Q: What does r²SCAN+rVV10 give for rhombohedral Ta$_{2}$VSe$_{4}$S$_{2}$ (R3m, rhombohedral)?
A: The second-order elastic constant C$_{11}$ is 167 GPa, the second-order elastic constant C$_{12}$ is 50.4 GPa, the second-order elastic constant C$_{13}$ is 10.1 GPa, the second-order elastic constant C$_{33}$ is 50.2 GPa, the second-order elastic constant C$_{44}$ is 10.2 GPa and the second-order elastic constant C$_{14}$ is 0.7 GPa.

Q: What does r²SCAN+U give for Ti2VO3(PO4) (P1)?
A: The second-order elastic constant C$_{45}$ is -17.9 GPa, the second-order elastic constant C$_{46}$ is -7.6 GPa and the second-order elastic constant C$_{56}$ is -2.3 GPa.

Task: estimate the r²SCAN+U result for Co7(TeO3)4Br6 (C2/c).
Answer: second-order elastic constant C$_{11}$ 56.7 GPa, second-order elastic constant C$_{12}$ 22.2 GPa, second-order elastic constant C$_{13}$ 21.0 GPa, second-order elastic constant C$_{22}$ 74.1 GPa, second-order elastic constant C$_{23}$ 24.6 GPa and second-order elastic constant C$_{33}$ 51.1 GPa

Q: What does DFT (r2SCAN) give for orthorhombic tantalum palladium nitride (Ta$_{3}$PdN) (Cmcm, orthorhombic)?
A: The second-order elastic constant C$_{11}$ is 372 GPa, the second-order elastic constant C$_{12}$ is 208 GPa, the second-order elastic constant C$_{13}$ is 201 GPa, the second-order elastic constant C$_{22}$ is 371 GPa, the second-order elastic constant C$_{23}$ is 166 GPa and the second-order elastic constant C$_{33}$ is 410 GPa.

Task: estimate the r²SCAN+U result for monoclinic Li4NiRuO6 (C2).
Answer: second-order elastic constant C$_{46}$ -9.9 GPa

Task: estimate the DFT (r2SCAN) result for hexagonal calcium gold aluminum silicide (Ca$_{3}$AuAl$_{3}$Si$_{2}$) (P$\bar{6}$2m, hexagonal).
Answer: second-order elastic constant C$_{11}$ 140 GPa, second-order elastic constant C$_{12}$ 33.7 GPa, second-order elastic constant C$_{13}$ 39.3 GPa, second-order elastic constant C$_{33}$ 159 GPa and second-order elastic constant C$_{44}$ 71.8 GPa

Task: estimate the DFT (r2SCAN) result for tetragonal Cu$_{4}$TeSe$_{2}$S (I$\bar{4}$, tetragonal).
Answer: second-order elastic constant C$_{16}$ 0.5 GPa

Q: What does DFT (r2SCAN) give for tetragonal La$_{4}$Ag$_{3}$O$_{4}$S$_{4}$ (I$\bar{4}$2m, tetragonal)?
A: The second-order elastic constant C$_{11}$ is 146 GPa, the second-order elastic constant C$_{12}$ is 50.7 GPa, the second-order elastic constant C$_{13}$ is 50.0 GPa, the second-order elastic constant C$_{33}$ is 84.9 GPa, the second-order elastic constant C$_{44}$ is 34.8 GPa and the second-order elastic constant C$_{66}$ is 44.8 GPa.

Task: estimate the DFT (r2SCAN) result for monoclinic magnesium hafnium niobium nitride (Mg$_{3}$Hf$_{2}$NbN$_{6}$) (C2/m, monoclinic).
Answer: second-order elastic constant C$_{11}$ 345 GPa, second-order elastic constant C$_{12}$ 112 GPa, second-order elastic constant C$_{13}$ 135 GPa, second-order elastic constant C$_{22}$ 470 GPa, second-order elastic constant C$_{23}$ 72.8 GPa and second-order elastic constant C$_{33}$ 403 GPa

Q: What does DFT (r2SCAN) give for Ag3SnF7 (Cm)?
A: The second-order elastic constant C$_{44}$ is 15.0 GPa, the second-order elastic constant C$_{55}$ is 11.1 GPa, the second-order elastic constant C$_{66}$ is 12.4 GPa, the second-order elastic constant C$_{15}$ is 13.7 GPa, the second-order elastic constant C$_{25}$ is 5.1 GPa and the second-order elastic constant C$_{35}$ is 8.8 GPa.

Q: What does DFT (r2SCAN) give for rhombohedral intermetallic Ta$_{2}$VFe$_{3}$ (R$\bar{3}$m, rhombohedral)?
A: The second-order elastic constant C$_{11}$ is 366 GPa, the second-order elastic constant C$_{12}$ is 140 GPa, the second-order elastic constant C$_{13}$ is 124 GPa, the second-order elastic constant C$_{33}$ is 351 GPa, the second-order elastic constant C$_{44}$ is 64.0 GPa and the second-order elastic constant C$_{14}$ is 4.9 GPa.

Q: What does DFT (r2SCAN) give for monoclinic Sc$_{6}$SbAs$_{5}$ (C2/m, monoclinic)?
A: The second-order elastic constant C$_{11}$ is 158 GPa, the second-order elastic constant C$_{12}$ is 46.1 GPa, the second-order elastic constant C$_{13}$ is 57.8 GPa, the second-order elastic constant C$_{22}$ is 158 GPa, the second-order elastic constant C$_{23}$ is 57.7 GPa and the second-order elastic constant C$_{33}$ is 146 GPa.